Computed values

DFT (PBE) predicts that BaCaTiNbO6 (P4mm) (remark: doubtful: the cell and its end members may not have kept one structure) has an energy of mixing from Ba2TiNbO6 and Ca2TiNbO6 in the P4/mmm structure of -1.494 meV/atom.